| Compound | System | Theory | Remark | Result |
|---|---|---|---|---|
| LiF (100) | ligand transfer F* + HBr → Br* + HF, which hands Br to a top Li atom (originally bonded to 5 F), 1.18 nm² cell | RPBE//r2SCAN+rVV10 | r2SCAN+rVV10 missed its lab check on barriers; a lower path may exist; the saddle may be that of another motion | activation barrier relative to the adsorbed state 0.62 eV; relative energy of the transition state, with the separated reactants as zero 0.62 eV; energy barrier of the back reaction from the adsorbed products 0.34 eV |
| B-doped silica glass with B/Si = 4/15 (simulated as Si30B8O72) | reaction B-O + H2 → B-H + H-O of one molecule with one B-O bond, at the bond with the lowest transition state found | r2SCAN on r2SCAN+rVV10 geometries | barely checked against measurements; the glass is a bond-switching model; probably about 0.2 eV too low, to judge by coupled cluster on molecules | reaction barrier measured from the molecule's most stable state beside the bond 1.86 eV |
| bare Ge(001)-2×1 surface | reaction GeH3CH3(g) → GeH2CH3* + H* (dissociative adsorption) at the two atoms of one dimer (bare Ge and bare Ge), 2.56 nm² cell | rev-vdW-DF2//r2SCAN+rVV10 | r2SCAN+rVV10 missed its lab check on barriers | activation barrier relative to the adsorbed state 0.69 eV; ΔE‡ measured from the infinitely separated reactants 0.24 eV; reverse reaction barrier 1.62 eV; overall activation energy, largest rise from any state to a later one 0.69 eV |
| clean Co(0001) | reaction MoF6 → MoF5* + F* (dissociative adsorption), 0.84 nm² cell | rev-vdW-DF2//r2SCAN+rVV10 | r2SCAN+rVV10 missed its lab check on barriers; a higher saddle may lie on the way; the saddle covers only a later part of the step | activation barrier, largest rise from a minimum to a saddle 0.21 eV |
| hydroxylated monoclinic HfO2(-111) with 2.3 terminal and 2.3 bridging OH/nm² | reaction O-H* + O-Hf(OtBu)3* → (O)2Hf(OtBu)2* + tBuOH (later ligand exchange; following O-H* + Hf(OtBu)4 → O-Hf(OtBu)3* + tBuOH; the grafted Hf is bonded to two O of the surface), 1.31 nm² cell | HSE06-D3(BJ)//r2SCAN+rVV10 | r2SCAN+rVV10 missed its lab check on barriers; a higher saddle may lie on the way; a lower path may exist; may be largely strain; the saddle may be that of another motion | activation energy 1.50 eV; reverse barrier height with respect to the products in their adsorbed state 0.23 eV |
| amorphous HfSiO4 | reaction Si-O + NH3 → Si-NH2 + H-O of one molecule with one Si-O bond, at one 1.62 Å bond picked as typical, with the attacked Si bonded to 4 O, and the leaving O to 2 Si at an angle of 133° to the bond | r2SCAN+rVV10 | barely checked against measurements; a learned potential made the glass; other bonds change too; probably about 0.2 eV too low, to judge by coupled cluster on molecules; the search is unsure in glasses with a metal; includes the molecule's move from another atom, where it may react more easily; a higher saddle may lie on the way; the search may have missed a lower form | reaction barrier measured from the molecule's most stable state beside the bond 1.54 eV |
| Si(100)-(2×1), with one Cl on each dimer atom | etch step Cl(g) → Cl (on the site's own Si), with the surface's Ge-Si parted (the first reaction of Cl• near the Si-Si back bond of (*Ge)(*Si)SiCl2; once the site has reacted with 1 Cl2; Ge in place of one of the site's Si neighbours), 1.18 nm² cell | rev-vdW-DF2//r2SCAN+rVV10 | r2SCAN+rVV10 missed its lab check on barriers; another bond may react more easily; includes the strain of a crowded layer; semilocal DFT tends to lower or remove radicals' barriers | activation barrier relative to the adsorbed reactants 0.01 eV; activation energy of the reverse reaction 1.95 eV |
| clean (110)-oriented GaAs surface | reaction Ga(CH3)3(g) → Ga(CH3)2* + CH3* (dissociative adsorption; Ga(CH3)2 goes to the P atom and CH3 to the Ga atom) at two bonded surface atoms (bare Ga and bare P), 1.35 nm² cell | r2SCAN+rVV10 | this method missed its lab check on barriers; a lower path may exist; no saddle was found; the barrier from the intact adsorbed state is unknown | activation barrier relative to the start of the reaction pathway 0.00 eV |
| clean Y2O3(111), bixbyite (D5_3) structure | ligand transfer O* + SO2Cl2 → O-SO2Cl* + Cl*, which hands Cl to a top Y atom (originally bonded to 5 O), 1.94 nm² cell | RPBE//r2SCAN+rVV10 | not checked against measurements; a barrierless path may exist; a higher saddle may lie on the way; the saddle covers only a later part of the step | activation barrier relative to the adsorbed state 0.35 eV; relative energy of the transition state, with the separated reactants as zero 0.48 eV; overall energy barrier (largest energy rise from any state to any later state) 0.48 eV |
| bare β-Si3N4(10-10) | etch step CH2F2(g) → CH2F (on 1 N) + F (on 1 Si), with the surface's N-Si parted (CH2F2 breaking its C-F bond), 1.32 nm² cell | RPBE//r2SCAN+rVV10 | not checked against measurements | Ea from the start of the path 0.06 eV; transition-state energy minus the sum of the isolated reactant energies -0.23 eV; activation energy of the reverse reaction 3.70 eV |
| zinc-blende-structure ZnS(110), clean | etch step *ZnF + HF(g) → *ZnF-F + H (on 1 S) (HF splitting its H-F bond; once the site has reacted with 1 HF), 1.22 nm² cell | rev-vdW-DF2//r2SCAN+rVV10 | not checked against measurements; a barrierless path may exist; a higher saddle may lie on the way; the saddle covers only a later part of the step | activation barrier relative to the adsorbed state 1.19 eV; relative energy of the transition state, with the separated reactants as zero 0.06 eV; overall energy barrier (largest energy rise from any state to any later state) 1.19 eV |
| non-crystalline SiO2 bearing 4.1 surface OH groups per nm² | reaction O-H* + O-Ti(C5Me5)(OMe)2* → (O)2Ti(C5Me5)(OMe)* + MeOH (later ligand exchange; following O-H* + Ti(C5Me5)(OMe)3 → O-Ti(C5Me5)(OMe)2* + MeOH; the grafted Ti is bonded to one O of the surface), 1.45 nm² cell | RPBE//r2SCAN+rVV10 | r2SCAN+rVV10 missed its lab check on barriers; may be largely strain; one patch of a glass that a learned potential made | activation energy 1.29 eV; back-reaction barrier from the surface-bound products 0.12 eV |